First-principles data

At the DFT-r2SCAN level, monoclinic molybdenum(III) sulfide (P2_1/m, monoclinic) shows an electronic density of states near the Fermi level (within about 0.2 eV) of 0.409 states/eV per atom.
According to TM, cubic SmIr3B (Pm-3m, cubic) (under biaxial strain of -0.75% in the (001) plane) has an electronic density of states near the Fermi level (within about 0.2 eV) of 1.507 states/eV per atom, a spin polarization near the Fermi level of 66.14 % and a maximum atom-resolved spin moment of 5.077 μ_B.
At the DFT (LDA) level, tetragonal BaPdPb3 (I4mm, tetragonal) (remark: doubtful) shows an electronic density of states near the Fermi level (within about 0.2 eV) of 0.354 states/eV per atom.
At the HSE12s level, trigonal TiVCSi (P-3m1, trigonal) (-2.4% strain applied along the [0001] axis) shows an electronic density of states near the Fermi level (within about 0.2 eV) of 0.316 states/eV per atom, a strain energy Es of 6.488 meV atom⁻¹ and a stress along the uniaxial loading direction (positive for tension) of -7.490 GPa.
According to LAK, tetragonal Ti2CrN3 (I4/mmm, tetragonal) (under biaxial strain of -1.5% in the (001) plane) has an electronic density of states near the Fermi level (within about 0.2 eV) of 0.434 states/eV per atom, a spin polarization near the Fermi level of -0.66 %, a maximum atom-resolved spin moment of 2.583 μ_B, a strain energy Es of 8.630 meV atom⁻¹ and a mean in-plane stress σ∥ (positive = tensile) of -10.14 GPa.
According to DFT-PBEsol, tetragonal zirconium monosulfide (P4/nmm, tetragonal) (under biaxial strain of +1.5% in the (110) plane) has an electronic density of states near the Fermi level (within about 0.2 eV) of 0.687 states/eV per atom, an average band velocity magnitude at EF of 4.810 10⁵ m/s, a strain energy Es of 7.736 meV atom⁻¹ and a mean in-plane stress σ∥ (positive = tensile) of 4.557 GPa.
According to DFT-r2SCAN, tetragonal YScSe (P4/nmm, tetragonal) (lattice parameters set to YScTe values) has an electronic density of states near the Fermi level (within about 0.2 eV) of 0.953 states/eV per atom, a VRH shear modulus G of 28.67 GPa, a VRH Young's modulus of 68.29 GPa, an elastic stiffness coefficient c11 of 69.46 GPa, an elastic stiffness coefficient c12 of 30.09 GPa and an elastic stiffness coefficient c13 of 15.62 GPa.
At the EV93 level, trigonal BaCdAu2As2 (P-3m1, trigonal) shows an electronic density of states near the Fermi level (within about 0.2 eV) of 0.257 states/eV per atom.
According to revTPSS, BaIrIn2 (Cmcm) has an electronic density of states near the Fermi level (within about 0.2 eV) of 0.523 states/eV per atom.
According to WC, orthorhombic Hf3W (Immm, orthorhombic) has an electronic density of states near the Fermi level (within about 0.2 eV) of 0.957 states/eV per atom and an average band velocity magnitude at EF of 3.656 10⁵ m/s.
At the HISS level, orthorhombic Hf3WCo2Ge3 (Amm2, orthorhombic) shows an electronic density of states near the Fermi level (within about 0.2 eV) of 0.270 states/eV per atom.
According to SG4, rhombohedral ordered Hg0.6Cd0.4Te (R-3m, rhombohedral) (remark: doubtful: the k-mesh, or the interpolation on it, may be too coarse) has an electronic density of states near the Fermi level (within about 0.2 eV) of 0.499 states/eV per atom.
At the PBEsol+SOC level, CoPd (P4/nmm) shows an electronic density of states near the Fermi level (within about 0.2 eV) of 0.993 states/eV per atom, a maximum atom-resolved spin moment of 1.812 μ_B and a maximum absolute local orbital moment of 0.080 μ_B. When CoPd (phase not stated) is measured, the ordered moment is 1.97 μB (for Co, neutron diffraction).
According to HISS, MoPt2-type VNi2 (under biaxial strain of +2.4% in the (001) plane) has an electronic density of states near the Fermi level (within about 0.2 eV) of 0.568 states/eV per atom, an average band velocity magnitude at EF of 5.330 10⁵ m/s, a strain energy Es of 16.30 meV atom⁻¹ and a mean in-plane stress σ∥ (positive = tensile) of 9.751 GPa.
At the PBEsol+SOC level, tetragonal Hf4Fe3Co (P4/mmm, tetragonal) shows an electronic density of states near the Fermi level (within about 0.2 eV) of 0.650 states/eV per atom, a maximum atom-resolved spin moment of 0.338 μ_B and a maximum absolute local orbital moment of 0.020 μ_B.
At the DFT-r2SCAN level, orthorhombic LaPtSnSi (Cmcm, orthorhombic) shows an electronic density of states near the Fermi level (within about 0.2 eV) of 0.332 states/eV per atom.